DFT results

CsCl-type AuMg
functional: r2SCAN
unit-cell edge length a: 3.271 angstrom
lab value: a = 3.259 Å (CsCl type)

wurtzite GaN with Zn on 12.5% of the cation sites and compensating vacancies on 4.17% of the N sites, stress-free, one quasi-random Ga42Zn6N46 cell
functional: LDA
remark: not checked against measurements
cell parameter a: 3.171 angstrom
cell length c: 5.168 angstrom

Hf-doped CaTiO3 perovskite (5 Hf replacing Ti per 8 f.u.), SG P1, 1 SQS cell, unstressed, pc axes a ≤ b ≤ c
functional: r2SCAN+rVV10
remark: not checked against measurements
lattice parameter along the a axis: 3.915 angstrom
unit-cell dimension b: 3.917 angstrom
unit-cell dimension c: 3.929 angstrom
V/Z: 60.23 Å^3
average inter-octahedral bond angle at the shared anions: 148.6 °
maximum deviation of the cell angles from 90°: 1.7 °

kotulskite (PdTe) (P63/mmc)
functional: PBEsol
unit-cell edge length a: 4.158 angstrom
cell length c: 5.616 angstrom
lab value: a = 4.135, c = 5.674 Å (NiAs type)

D022 Al3Ta (No. 139)
functional: r2SCAN
unit-cell edge length a: 3.835 angstrom
cell length c: 8.504 angstrom
lab value: a = 5.433 Å (D0_22, enlarged cell, a is sqrt2 times conventional)

SrTiO3/SrHfO3 superlattice (perovskite structure, (110) orientation), repeat unit of 1 then 1 cation layers, unstressed, symmetry P21, pseudocubic cell with b ≥ a
functional: LDA
remark: not checked against measurements
lattice parameter along the a axis: 3.936 angstrom
unit-cell dimension b: 3.942 angstrom
unit-cell dimension c: 4.001 angstrom
V/Z: 62.08 Å^3
average inter-octahedral bond angle at the shared anions: 160.8 °
maximum deviation of the cell angles from 90°: 0.1 °

polar Pca2₁ phase of ZrO2 with 6.25 cat.% Sr and compensating vacancies on 3.12% of O sites, stress-free, Zr30Sr2O62 SQS supercell, one configuration
functional: LDA
remark: not checked against measurements
cell parameter a: 5.233 angstrom
cell length b: 5.022 angstrom
cell length c: 5.081 angstrom

rutile-type TiO2 with 2 substitutional Al on the Ti sublattice and 1 vacancy on the O sublattice per 8-formula-unit cell, lowest-energy arrangement considered, (101) film with in-plane lattice parameters fixed to those of SnO2, SG P1, axes as in ideal rutile
functional: r2SCAN+rVV10
remark: not checked against measurements
lattice parameter along the a axis: 4.721 angstrom
unit-cell dimension b: 4.748 angstrom
unit-cell dimension c: 2.919 angstrom
V/Z: 32.62 Å^3
maximum deviation of the cell angles from 90°: 3.7 °